When an O atom (bonded to 1 In and 3 Zn; 2.72 Å from the defect) at an O vacancy holding two H (charge 0; as two H on metals; the missing O was bonded to 1 In and 3 Zn; nearest metals Zn at 1.9 Å, Zn at 2.0 Å, In at 2.1 Å, Zn at 2.7 Å and Zn at 2.9 Å) in amorphous In-Zn oxide (In:Zn = 1:2) is calculated with LAK on r2SCAN geometries (remark: such values missed their lab check; a learned potential made the glass), the quadrupole coupling C_Q of ¹⁷O is -3.04 MHz.
We ran LAK on r2SCAN geometries on an O atom (bonded to 1 In and 2 Ga at 1.86 to 2.13 Å) in amorphous InGaO_x (In/Ga = 1/2) (defect-free quenched configuration #4) (remark: such values missed their lab check; a learned potential made the glass; the sign means little, as η is near 1) and found that its quadrupole coupling C_Q of ¹⁷O is -3.41 MHz.
When an O atom (bonded to 3 In and 1 Zn; 3.06 Å from the defect) at interstitial H (charge -1; as H on metal; nearest metals Zn at 1.6 Å, In at 1.9 Å, Zn at 2.2 Å, In at 3.2 Å and In at 3.2 Å) in amorphous In-Zn oxide (In:Zn = 1:1) is calculated with r²SCAN (remark: such values missed their lab check; a learned potential made the glass; usually not the lowest form at this charge), the quadrupole coupling C_Q of ¹⁷O is -1.87 MHz and the field-gradient asymmetry η is 0.63.
We ran HSE06 on r2SCAN geometries on an O atom (bonded to 4 Zn; 3.37 Å from the defect) at an O vacancy holding one H (charge +1; as H on metal; the missing O was bonded to 1 Ga and 3 Zn; nearest metals Zn at 1.9 Å, Zn at 1.9 Å, Ga at 2.0 Å, Zn at 2.4 Å and Zn at 3.7 Å) in amorphous GaZnO_x (Ga/Zn = 1/1) (remark: such values missed their lab check; a learned potential made the glass) and found that its quadrupole coupling C_Q of ¹⁷O is -2.61 MHz.
We ran LAK on r2SCAN geometries on an O atom (neighbours Zn at 1.89 Å (which has 4 O), Zn at 1.93 Å (4 O), Zn at 1.98 Å (4 O), Zn at 2.07 Å (4 O); 3.54 Å from the defect) at an O vacancy holding two H (charge 0; as two H on metals; the missing O was bonded to 1 Ga and 3 Zn; nearest metals Ga at 1.8 Å, Zn at 2.1 Å, Zn at 2.2 Å, Zn at 3.1 Å and Zn at 3.2 Å) in amorphous GaZnO_x (Ga/Zn = 1/2) (remark: such values missed their lab check; a learned potential made the glass; includes a lasting rearrangement of the glass) and found that its quadrupole coupling C_Q of ¹⁷O is 1.86 MHz and its field-gradient asymmetry η is 0.72.
When an O atom (bonded to 2 In and 1 Ga; 3.49 Å from the defect) at an O vacancy holding two H (charge +2; as one H on metal and a hydroxyl; the missing O was bonded to 2 In and 1 Zn; nearest metals In at 1.8 Å, Zn at 2.5 Å, Zn at 2.7 Å, In at 2.8 Å and Zn at 3.2 Å) in amorphous In-Ga-Zn oxide (In:Ga:Zn = 2:1:2) is calculated with r²SCAN (remark: such values missed their lab check; a learned potential made the glass; the structure isn't a minimum in HSE06; includes a lasting rearrangement of the glass), the quadrupole coupling C_Q of ¹⁷O is 5.36 MHz and the field-gradient asymmetry η is 0.41.
We ran LAK on r2SCAN geometries on an O atom (bonded to 1 Ga and 3 Zn at 2.03 to 2.12 Å) in amorphous GaZnO_x (Ga/Zn = 1/5) (defect-free quenched configuration #6) (remark: such values missed their lab check; a learned potential made the glass) and found that its quadrupole coupling C_Q of ¹⁷O is 2.99 MHz.
When an O atom (bonded to 1 In and 2 Ga; 3.61 Å from the defect) at interstitial H (charge -1; as a hydroxyl; nearest metals Ga at 2.5 Å, In at 2.6 Å, In at 2.7 Å, In at 3.0 Å and In at 3.2 Å) in amorphous In-Ga-Zn oxide (In:Ga:Zn = 2:3:1) is calculated with LAK on r2SCAN geometries (remark: such values missed their lab check; a learned potential made the glass; it may ionize in a larger cell; metals trap two of the electrons, and in HSE06 such forms are almost never as stable as charge +1), the quadrupole coupling C_Q of ¹⁷O is 5.38 MHz.
We ran LAK on r2SCAN geometries on an O atom (bonded to 2 In, 1 Ga and 1 Zn; 2.93 Å from the defect) at an O vacancy (charge +2; the missing O was bonded to 3 In; nearest metals In at 2.1 Å, In at 2.2 Å, In at 2.4 Å, Ga at 3.2 Å and In at 3.3 Å) in amorphous InGaZnO4 (remark: such values missed their lab check; a learned potential made the glass) and found that its quadrupole coupling C_Q of ¹⁷O is 2.83 MHz.
We ran r²SCAN on an O atom (bonded to 1 In and 2 Ga; 2.51 Å from the defect) at an O vacancy holding two H (charge +2; as one H on metal and a hydroxyl; the missing O was bonded to 2 Ga and 1 Zn; nearest metals Ga at 1.8 Å, Ga at 1.9 Å, Zn at 2.6 Å, Ga at 2.9 Å and Ga at 3.7 Å) in amorphous indium gallium zinc oxide with an atomic ratio of In:Ga:Zn = 1:4:1 (remark: such values missed their lab check; a learned potential made the glass) and found that its quadrupole coupling C_Q of ¹⁷O is 5.62 MHz and its field-gradient asymmetry η is 0.68.
When an O atom (bonded to 3 Ga at 1.88 to 1.95 Å) in amorphous indium gallium zinc oxide with an atomic ratio of In:Ga:Zn = 1:2:1 (defect-free quenched configuration #7) is calculated with r2SCAN with semicore states (remark: such values missed their lab check; a learned potential made the glass), the quadrupole coupling C_Q of ¹⁷O is 6.40 MHz.
We ran r²SCAN on an O atom (bonded to 1 In, 1 Ga and 2 Zn; 3.53 Å from the defect) at interstitial H (charge -1; as H on metal; nearest metals Zn at 1.7 Å, In at 1.8 Å, Zn at 2.8 Å, Ga at 3.1 Å and In at 3.2 Å) in amorphous indium gallium zinc oxide with an atomic ratio of In:Ga:Zn = 3:1:1 (remark: such values missed their lab check; a learned potential made the glass; usually not the lowest form at this charge; the sign means little, as η is near 1) and found that its quadrupole coupling C_Q of ¹⁷O is 2.03 MHz and its field-gradient asymmetry η is 0.98.
We ran r²SCAN on an O atom (bonded to 2 Ga and 2 Zn; 2.44 Å from the defect) at an O vacancy holding two H (charge 0; as two H on metals; the missing O was bonded to 2 Ga and 2 Zn; nearest metals Ga at 2.2 Å, Ga at 2.4 Å, Zn at 2.5 Å, Zn at 2.6 Å and Ga at 3.6 Å) in amorphous GaZnO_x (Ga/Zn = 2/1) (remark: such values missed their lab check; a learned potential made the glass) and found that its quadrupole coupling C_Q of ¹⁷O is -2.67 MHz and its field-gradient asymmetry η is 0.23.
When an O atom (bonded to 3 Ga; 3.05 Å from the defect) at interstitial H (charge -1; as H on metal; nearest metals Ga at 1.6 Å, Ga at 2.5 Å, Ga at 3.0 Å, Ga at 3.2 Å and Ga at 3.3 Å) in Ga2O3 in the amorphous phase is calculated with HSE06 on r2SCAN geometries (remark: such values missed their lab check; a learned potential made the glass; usually not the lowest form at this charge; includes a lasting rearrangement of the glass), the quadrupole coupling C_Q of ¹⁷O is 5.32 MHz.
We ran LAK on r2SCAN geometries on an O atom (bonded to 2 In and 1 Zn; 2.70 Å from the defect) at an O vacancy (charge +2; the missing O was bonded to 1 In, 1 Ga and 1 Zn; nearest metals Zn at 1.8 Å, Ga at 2.0 Å, In at 2.6 Å, In at 3.3 Å and In at 3.4 Å) in amorphous indium gallium zinc oxide with an atomic ratio of In:Ga:Zn = 3:1:2 (remark: such values missed their lab check; a learned potential made the glass; the structure isn't a minimum in HSE06) and found that its quadrupole coupling C_Q of ¹⁷O is 4.85 MHz.
We ran r²SCAN on an O atom (bonded to 2 In and 2 Zn; 3.10 Å from the defect) at interstitial H (charge -1; as a hydroxyl; nearest metals Zn at 2.3 Å, Zn at 2.4 Å, Zn at 2.5 Å, Zn at 2.6 Å and In at 2.8 Å) in amorphous indium gallium zinc oxide with an atomic ratio of In:Ga:Zn = 2:1:3 (remark: such values missed their lab check; a learned potential made the glass; metals trap two of the electrons, and in HSE06 such forms are almost never as stable as charge +1; includes a lasting rearrangement of the glass) and found that its quadrupole coupling C_Q of ¹⁷O is 1.53 MHz and its field-gradient asymmetry η is 0.77.